Simulation summary

rev-vdW-DF2 predicts that NbBr3(ads) → NbBr2(ads) + Br(ads) on Si-terminated NbSi2(10-12) has a Nb-Br distance in the transition state (breaking bond) of 3.38 Å, a magnitude of the transition state's imaginary frequency (rigid slab) of 69 cm-1, a net Bader charge on the adsorbate in the transition state of -0.37 e and a zero-point correction to the forward barrier of -0.01 eV.